First-principles data

With rVV10, we obtain for a sheet of TaPtSe3Te in Cm (3 layers) a D(E) averaged from about 0.2 eV below to about 0.2 eV above E$_{F}$ of 0.606 states/eV per atom.
Calculations on Fe$_{2}$Si in #164 with r²SCAN (remark: doubtful) yield a D(E) averaged from about 0.2 eV below to about 0.2 eV above E$_{F}$ of 0.362 states/eV per atom, a spin polarization near E$_{F}$ of 67.31 % and a largest on-site spin moment of 2.763 μB.
Calculations on the MnCoNi$_{2}$ (100) surface in #139 (6.9 Å thick layer) with N12 yield a D(E) averaged from about 0.2 eV below to about 0.2 eV above E$_{F}$ of 1.436 states/eV per atom, a spin polarization near E$_{F}$ of -15.44 % and a largest on-site spin moment of 3.584 μB.
In experiments on Fe (γ (fcc), Fm-3m), the ordered moment is 0.7 μB (for Fe, approximate, metastable γ-Fe at low temperature). Calculations on Fe in #225 with LDA (remark: doubtful) yield a D(E) averaged from about 0.2 eV below to about 0.2 eV above E$_{F}$ of 1.603 states/eV per atom, a ⟨v$_{F}$⟩ of 3.775 10⁵ m/s and a largest on-site spin moment of 0.000 μB.
Calculations on the ScRh$_{4}$Ga$_{3}$ (10$\bar{1}$0) surface in #166 (3.7 Å thick layer) with PBEsol (remark: doubtful) yield a D(E) averaged from about 0.2 eV below to about 0.2 eV above E$_{F}$ of 0.707 states/eV per atom.
With PBEsol, we obtain for ScAuIn in #194 a D(E) averaged from about 0.2 eV below to about 0.2 eV above E$_{F}$ of 0.488 states/eV per atom, an isotropic shear modulus μ (Hill approximation) of 32.81 GPa, a Young's modulus E in the Hill approximation of 88.69 GPa, a C11 of 158.4 GPa, a C12 of 97.57 GPa and a C13 of 53.63 GPa.
With r²SCAN, we obtain for the PtCu$_{3}$ (311) surface in #221 (5.5 Å thick layer) a D(E) averaged from about 0.2 eV below to about 0.2 eV above E$_{F}$ of 0.349 states/eV per atom.
With PBEsol, we obtain for the (11-20) surface of Ir3Pt in R-3m (8.2 Å film) a D(E) averaged from about 0.2 eV below to about 0.2 eV above E$_{F}$ of 1.233 states/eV per atom.
Calculations on the Hf$_{2}$TaGe$_{6}$ (001) surface in #21 (13.8 Å thick layer) with PBEsol yield a D(E) averaged from about 0.2 eV below to about 0.2 eV above E$_{F}$ of 0.490 states/eV per atom.
With HSE06, we obtain for the Hf$_{2}$IrPd (001) surface in #12 (19.9 Å thick layer) a D(E) averaged from about 0.2 eV below to about 0.2 eV above E$_{F}$ of 0.498 states/eV per atom.
With LDA, we obtain for the (101) surface of PdAuAl4 in P4/mmm (10.3 Å film) a D(E) averaged from about 0.2 eV below to about 0.2 eV above E$_{F}$ of 0.392 states/eV per atom.
Calculations on the stage-1 LiC$_{6}$ (10$\bar{1}$0) surface (3.7 Å thick layer) with PBEsol yield a D(E) averaged from about 0.2 eV below to about 0.2 eV above E$_{F}$ of 0.183 states/eV per atom.
With HSE06, we obtain for the (010) surface of Y5HfN6 in C2/m (15.2 Å film) a D(E) averaged from about 0.2 eV below to about 0.2 eV above E$_{F}$ of 0.205 states/eV per atom.
Calculations on MoCu4 in I4/mmm with r²SCAN yield a D(E) averaged from about 0.2 eV below to about 0.2 eV above E$_{F}$ of 0.401 states/eV per atom.
With PBEsol, we obtain for CoNi$_{2}$Si$_{6}$ in #12 (remark: doubtful: it relaxed to a cell whose proportions differ from the given one's by over 8%) a D(E) averaged from about 0.2 eV below to about 0.2 eV above E$_{F}$ of 0.163 states/eV per atom.
With r²SCAN, we obtain for the Ca$_{2}$Mg$_{3}$Ag (10$\bar{1}$0) surface in #194 (15.8 Å thick layer) a D(E) averaged from about 0.2 eV below to about 0.2 eV above E$_{F}$ of 0.696 states/eV per atom.
With HSE06, we obtain for the (010) surface of Ru2Co3Ni2 in Cm (7.1 Å film) a D(E) averaged from about 0.2 eV below to about 0.2 eV above E$_{F}$ of 0.245 states/eV per atom, a spin polarization near E$_{F}$ of -19.55 % and a largest on-site spin moment of 2.291 μB.
With v2-sregTM, we obtain for TiPSe in #71 a D(E) averaged from about 0.2 eV below to about 0.2 eV above E$_{F}$ of 0.175 states/eV per atom.
Calculations on the Au$_{6}$GeBi$_{2}$ (0001) surface in #164 (11.6 Å thick layer) with HSE06 yield a D(E) averaged from about 0.2 eV below to about 0.2 eV above E$_{F}$ of 0.309 states/eV per atom.
Calculations on the Y$_{2}$PdGa$_{2}$ (010) surface in #12 (8.6 Å thick layer) with r²SCAN yield a D(E) averaged from about 0.2 eV below to about 0.2 eV above E$_{F}$ of 0.751 states/eV per atom.
Calculations on the Ti$_{2}$PtSi$_{2}$ (100) surface in #127 (6.2 Å thick layer) with r²SCAN+SOC yield a D(E) averaged from about 0.2 eV below to about 0.2 eV above E$_{F}$ of 0.604 states/eV per atom.
With HSE06, we obtain for a (110)-cut slab of YAlSi (~7 Å thick, indexed on the ordered crystal's axes) a D(E) averaged from about 0.2 eV below to about 0.2 eV above E$_{F}$ of 0.354 states/eV per atom.
Calculations on the Pd$_{4}$Au$_{4}$Ag (100) surface in #139 (4.2 Å thick layer) with PBEsol (remark: doubtful) yield a D(E) averaged from about 0.2 eV below to about 0.2 eV above E$_{F}$ of 0.954 states/eV per atom.
Calculations on the La$_{2}$AsSb (110) surface in #123 (15.7 Å thick layer) with PBEsol yield a D(E) averaged from about 0.2 eV below to about 0.2 eV above E$_{F}$ of 0.097 states/eV per atom.
With MS-PBEl, we obtain for UIrSi$_{3}$ in #107 a D(E) averaged from about 0.2 eV below to about 0.2 eV above E$_{F}$ of 0.911 states/eV per atom, a spin polarization near E$_{F}$ of 59.09 % and a largest on-site spin moment of 2.131 μB.
With r²SCAN, we obtain for the (110) surface of FePt4Ni4 in I4/mmm (11.1 Å film) a D(E) averaged from about 0.2 eV below to about 0.2 eV above E$_{F}$ of 0.794 states/eV per atom, a spin polarization near E$_{F}$ of -59.95 % and a largest on-site spin moment of 3.351 μB.
Calculations on Ir$_{2}$AuZn$_{3}$ in #123 with r²SCAN+SOC yield a D(E) averaged from about 0.2 eV below to about 0.2 eV above E$_{F}$ of 0.289 states/eV per atom.
With r²SCAN, we obtain for a (100) film of LaAgAsF (about 8 Å thick (on the ordered crystal's own axes), with H for the outermost F) a D(E) averaged from about 0.2 eV below to about 0.2 eV above E$_{F}$ of 0.195 states/eV per atom.
Calculations on the 4H-Ag (11$\bar{2}$0) surface (7.2 Å thick layer) with HSE03 (remark: doubtful) yield a D(E) averaged from about 0.2 eV below to about 0.2 eV above E$_{F}$ of 0.168 states/eV per atom.
Calculations on the ScZrGe (001) surface in #129 (22.5 Å thick layer) with r²SCAN+rVV10 yield a D(E) averaged from about 0.2 eV below to about 0.2 eV above E$_{F}$ of 0.584 states/eV per atom.
Calculations on Al1 Ir1 Ni1 Y2 in Imm2 with LDA yield a D(E) averaged from about 0.2 eV below to about 0.2 eV above E$_{F}$ of 0.790 states/eV per atom.
With PBEsol, we obtain for the Ti$_{2}$TaZn (110) surface in #123 (4.5 Å thick layer) a D(E) averaged from about 0.2 eV below to about 0.2 eV above E$_{F}$ of 1.206 states/eV per atom.